Calculated properties

According to B2GP-PLYP-D3(BJ)//ωB97X-D3(BJ), the gas-phase dissociative ionization e⁻ + ScEt2(OH) → ScEt2⁺ (rearranged) + OH + 2 e⁻ (remark: not checked against measurements) has a thermochemical threshold energy at 0 K of 11.01 eV.

According to B2GP-PLYP-D3(BJ)//ωB97X-D3(BJ), the gas-phase dissociative ionization e⁻ + V(O)Et3 → V(O)Et2 + C2H5⁺ + 2 e⁻ (remark: not checked against measurements) has a thermochemical threshold energy at 0 K of 10.47 eV.

At the ωB97M-V//ωB97X-D3(BJ) level, the gas-phase ion-pair formation e⁻ + Al(NMe2)3 → Al(NMe2)2⁻ + NMe2⁺ (rearranged) + e⁻ (remark: not checked against measurements) shows a thermochemical threshold energy at 0 K of 8.55 eV.

According to ωB97M-V//ωB97X-D3(BJ), the gas-phase dissociative electron attachment e⁻ + Ti(OMe)4(AsH3) → Ti(OMe)3(AsH3)⁻ + OCH3 (remark: not checked against measurements; a ground state's spin is unsure) has a thermochemical threshold energy at 0 K of 3.65 eV.

According to ωB97M-V//ωB97X-D3(BJ), the gas-phase dissociative ionization e⁻ + CoCp(C2Me2)(CO) → Co(C2Me2)(CO) + Cp⁺ + 2 e⁻ (C2Me2: 2-butyne) (remark: not checked against measurements; the double hybrid and the other functionals disagree) has a thermochemical threshold energy at 0 K of 11.28 eV.

According to CCSD(T)//ωB97X-D3(BJ), the gas-phase dissociative electron attachment e⁻ + TaCl4(NHMe) → TaCl3(NHMe) + Cl⁻ (remark: not checked against measurements) has a thermochemical threshold energy at 0 K of 0.35 eV.

At the ωB97M-V//ωB97X-D3(BJ) level, the gas-phase dissociative ionization e⁻ + BMe2(OPh) → BMe2 + OPh⁺ + 2 e⁻ (remark: not checked against measurements) shows a thermochemical threshold energy at 0 K of 13.66 eV.

At the CCSD(T)//ωB97X-D3(BJ) level, the gas-phase dissociative ionization e⁻ + PhCF3 → Ph⁺ + CF3 + 2 e⁻ (parent molecule: trifluoromethylbenzene) shows a thermochemical threshold energy at 0 K of 12.99 eV.

At the B2GP-PLYP-D3(BJ)//ωB97X-D3(BJ) level, the gas-phase ion-pair formation e⁻ + Mg(NH2)(NHtBu) → Mg(NH2)⁻ + NHtBu⁺ (rearranged) + e⁻ (remark: not checked against measurements) shows a thermochemical threshold energy at 0 K of 7.28 eV.

At the ωB97M-V//ωB97X-D3(BJ) level, the gas-phase ion-pair formation e⁻ + Cr(CO)5(CNMe) → Cr(CO)4(CNMe)⁻ + CO⁺ + e⁻ (CNMe: methyl isocyanide) (remark: not checked against measurements) shows a thermochemical threshold energy at 0 K of 14.49 eV.

According to CCSD(T)//ωB97X-D3(BJ), the gas-phase dissociative ionization e⁻ + HfCl3(O2CH) → HfCl3 + O2CH⁺ (rearranged) + 2 e⁻ (remark: not checked against measurements) has a thermochemical threshold energy at 0 K of 13.21 eV.

At the CCSD(T)//ωB97X-D3(BJ) level, the gas-phase dissociative ionization e⁻ + TiCp(NH2)2 → Ti(NH2)2⁺ + Cp + 2 e⁻ (remark: not checked against measurements) shows a thermochemical threshold energy at 0 K of 10.89 eV.

At the r²SCAN-D4//ωB97X-D3(BJ) level, the gas-phase dissociative electron attachment e⁻ + SePhCl → SePh + Cl⁻ (remark: not checked against measurements) shows a thermochemical threshold energy at 0 K of -1.10 eV.

At the B2GP-PLYP-D3(BJ)//ωB97X-D3(BJ) level, the gas-phase ion-pair formation e⁻ + SnCl3(hfac) → SnCl3⁺ + hfac⁻ + e⁻ (hfac: hexafluoroacetylacetonato) (remark: not checked against measurements) shows a thermochemical threshold energy at 0 K of 7.72 eV.

At the PBE0-D3(BJ)//ωB97X-D3(BJ) level, the gas-phase dissociative ionization e⁻ + Ga(OH)(Me-amd)2 → Ga(Me-amd)2⁺ + OH + 2 e⁻ (Me-amd: N,N'-dimethylacetamidinato) (remark: not checked against measurements) shows a thermochemical threshold energy at 0 K of 8.60 eV.

According to ωB97M-V//ωB97X-D3(BJ), the gas-phase ion-pair formation e⁻ + MoCl5(OSiMe3) → MoCl5⁻ + OSiMe3⁺ (rearranged) + e⁻ (remark: not checked against measurements; far from the other functionals) has a thermochemical threshold energy at 0 K of 3.86 eV.

At the CCSD(T)//ωB97X-D3(BJ) level, the gas-phase dissociative electron attachment e⁻ + AsMe2(tBu) → AsMe2⁻ + tBu (remark: not checked against measurements) shows a thermochemical threshold energy at 0 K of 1.82 eV.

At the B2GP-PLYP-D3(BJ)//ωB97X-D3(BJ) level, the gas-phase dissociative ionization e⁻ + Hf(NMe2)(OH)2 → Hf(OH)2 + NMe2⁺ (rearranged) + 2 e⁻ (remark: not checked against measurements) shows a thermochemical threshold energy at 0 K of 9.57 eV.

According to B2GP-PLYP-D3(BJ)//ωB97X-D3(BJ), the gas-phase dissociative electron attachment e⁻ + Ge(OH)(iPr-amd) → Ge(iPr-amd) + OH⁻ (iPr-amd: N,N'-diisopropylacetamidinato) (remark: not checked against measurements) has a thermochemical threshold energy at 0 K of 2.38 eV.

At the B2GP-PLYP-D3(BJ)//ωB97X-D3(BJ) level, the gas-phase dissociative electron attachment e⁻ + Pt(CO)3(CNMe) → Pt(CO)3⁻ + CNMe (CNMe: methyl isocyanide) (remark: not checked against measurements) shows a thermochemical threshold energy at 0 K of -0.33 eV.

According to B2GP-PLYP-D3(BJ)//ωB97X-D3(BJ), the gas-phase dissociative ionization e⁻ + Sc(NMe2)3 → Sc(NMe2)2 + NMe2⁺ (rearranged) + 2 e⁻ (remark: not checked against measurements) has a thermochemical threshold energy at 0 K of 9.52 eV.

At the CCSD(T)//ωB97X-D3(BJ) level, the gas-phase dissociative electron attachment e⁻ + GeMe3(OMe) → GeMe3 + OCH3⁻ (remark: not checked against measurements) shows a thermochemical threshold energy at 0 K of 2.60 eV.

At the PBE0-D3(BJ)//ωB97X-D3(BJ) level, gas-phase C2H4⁺ formation via e⁻ + Cr(C2H4)(CO)5 → Cr(CO)5 + C2H4⁺ + 2e⁻ (remark: not checked against measurements) shows a thermochemical threshold energy at 0 K of 11.38 eV.

According to r²SCAN-D4//ωB97X-D3(BJ), the gas-phase dissociative ionization e⁻ + Nb(iPr)Cl4 → NbCl4⁺ + iPr + 2 e⁻ (remark: not checked against measurements) has a thermochemical threshold energy at 0 K of 8.95 eV.

According to r²SCAN-D4//ωB97X-D3(BJ), W(CO)4⁻ formation by DEA to W(CO)4(py) with loss of pyridine in the gas phase (py: pyridine) (remark: not checked against measurements) has a thermochemical threshold energy at 0 K of -0.34 eV.

At the ωB97M-V//ωB97X-D3(BJ) level, the gas-phase dissociative electron attachment e⁻ + CoCp(NCMe) → Co(NCMe)⁻ (as loosely held pieces) + Cp (NCMe: acetonitrile) (remark: not checked against measurements; a ground state's spin is unsure) shows a thermochemical threshold energy at 0 K of 3.00 eV.

According to CCSD(T)//ωB97X-D3(BJ), electron-impact ion-pair formation from gas-phase ZnCl(NC4H8) yielding ZnCl⁻ and rearranged NC4H8⁺ (ligand: pyrrolidino) (remark: not checked against measurements) has a thermochemical threshold energy at 0 K of 6.15 eV.

At the r²SCAN-D4//ωB97X-D3(BJ) level, the gas-phase dissociative electron attachment e⁻ + AsH(NEt2)2 → As(NEt2)2⁻ + H (remark: not checked against measurements) shows a thermochemical threshold energy at 0 K of 1.90 eV.

According to CCSD(T)//ωB97X-D3(BJ), the Mo(C4H6)(CO)⁺ + CO + 2e⁻ channel in electron ionization of gas-phase Mo(C4H6)(CO)2 (ligand: butadiene) (remark: not checked against measurements; a ground state's spin is unsure) has a thermochemical threshold energy at 0 K of 8.57 eV.

At the CCSD(T)//ωB97X-D3(BJ) level, the gas-phase dissociative electron attachment e⁻ + Mo(NtBu)Me → MoMe⁻ + NtBu (remark: not checked against measurements; some of this molecule's thresholds have a large triples correction) shows a thermochemical threshold energy at 0 K of 3.84 eV.

According to PBE0-D3(BJ)//ωB97X-D3(BJ), the gas-phase dissociative ionization e⁻ + SbH2(NHtBu) → SbH2⁺ + NHtBu + 2 e⁻ (remark: not checked against measurements) has a thermochemical threshold energy at 0 K of 10.98 eV.

At the CCSD(T)//ωB97X-D3(BJ) level, the dissociative attachment process e + TaCl4Br → Br + TaCl4⁻ in the gas phase (remark: not checked against measurements; a ground state's spin is unsure) shows a thermochemical threshold energy at 0 K of 1.09 eV.